Computed values

## trigonal InAl3Sb2P2 (P3m1, #156), uniaxial strain ε = +0.5% along [1-100]
PBEsol results
atomic volume: 25.9 Å³/atom

## cubic lithium hexafluoroniobate (LiNbF6) (Fm-3m, #225)
HSE06 results
atomic volume: 15.1 Å³/atom

## trigonal NbMoSe2Te2 (P3m1, #156)
rVV10 results
remark: doubtful: two programs disagree under rVV10
magnetic moment per atom: 0.10 Bohr magnetons per atom

## tetragonal YScIn2N4 (P4mm, #99)
AM05 results
atomic volume: 12.7 Å³/atom

## orthorhombic Zr4Ta4Al3Ga (Amm2, #38)
PET-OMAD-S (machine-learned potential) results
G_VRH: 44.42 GPa
VRH Young's modulus: 119.5 GPa
Poisson's ratio (Hill): 0.345
longitudinal acoustic velocity (polycrystalline average): 4.554 km/s
vt (polycrystal): 2.217 km/s
Debye temperature from elastic constants: 278.0 K

## cubic CoMn7 (Fm-3m, #225), using the CoNi7 cell parameters
r2SCAN results
magnetic moment per atom: 0.76 Bohr magnetons per atom

## orthorhombic Ta6MoRh (Cmmm, #65)
r2SCAN+SOC results
heat of formation: -0.20 eV per atom

## cubic Ir3Ru (Pm-3m, #221)
N12 results
remark: doubtful
Fermi-surface average of vF: 6.223 10⁵ m/s

## tetragonal YRhAu2 (P4/mmm, #123)
TM results
atomic volume: 17.8 Å³/atom

## Ag2SnS2Te (Imm2)
PET-OMat-S (machine-learned potential) results
bulk modulus: 42 GPa

## tetragonal Rb2TeO2F4 (I4/m, #87), uniaxial strain ε = -2.4% along [001]
r2SCAN results
calculated lowest direct band-gap energy E_dir: 4.077 eV

## CdZn3Te4 (R3m)
AM05 results
calculated lowest direct band-gap energy E_dir: 0.934 eV

## In6TeS12 (R-3)
r2SCAN results
remark: doubtful: it relaxed to a cell whose proportions differ from the given one's by over 8%
heat of formation: -0.45 eV per atom

## WPt2 (Immm), -2.25% uniaxial strain along [100]
EAM (force field) results
remark: without LO-TO splitting
maximum zone-center phonon frequency (no LO-TO splitting): 135 cm⁻¹

## CaNiPN (P4/nmm)
vdW-DF-cx results
near-Fermi-level density of states (DOS, window half-width ≈ 0.2 eV): 0.393 states/eV per atom

## hexagonal CuZnAs (P6_3mc, #186), +1.6% biaxial strain parallel to (11-20)
r2SCAN results
unit-cell parameter a: 4.181 Å
unit-cell parameter c: 7.266 Å
calculated density: 6.245 g/cm³
mean nearest-neighbor separation: 2.426 Å
minimum first-shell distance around As: 2.414 Å
longest As bond length in the first coordination shell: 2.742 Å

## orthorhombic AgAuSn8 (C222, #21), -1% biaxial strain parallel to (100)
r2SCAN+SOC results
near-Fermi-level density of states (DOS, window half-width ≈ 0.2 eV): 0.439 states/eV per atom
half-trace of the in-plane stress tensor (compression negative): -0.783 GPa

## cubic manganese hexafluorozirconate, +0.5% biaxial strain parallel to (001)
r2SCAN results
maximum local spin moment: 4.440 μB
E_strained − E_unstrained: 0.518 meV/atom
half-trace of the in-plane stress tensor (compression negative): 0.936 GPa

## hexagonal Hf4ZnAlN2 (P-6m2, #187)
HSE06 results
calculated band gap Eg: 0.00 eV

## tetragonal NiPtCu8 (P4/m, #83), +0.8% biaxial strain parallel to (001)
HSE06 results
E_strained − E_unstrained: 0.578 meV/atom
half-trace of the in-plane stress tensor (compression negative): 1.042 GPa

## monoclinic ZnN2F2 (C2/m, #12)
PBE0 results
calculated band gap Eg: 8.12 eV

## rhombohedral Ga5P4As (R3m, #160)
HSE06 results
heat of formation: -0.50 eV per atom

## Hg7Se2Te5 (R3m)
Stillinger-Weber (force field) results
bulk modulus: 45 GPa

## monoclinic MgFe2O3 (C2/m, #12)
r2SCAN results
remark: not the ground state
unit-cell parameter a: 5.144 Å
cell parameter along the b axis: 9.105 Å
unit-cell parameter c: 2.955 Å
calculated density: 5.262 g/cm³
mean nearest-neighbor separation: 2.104 Å
lattice angle β of the conventional cell: 122.9 deg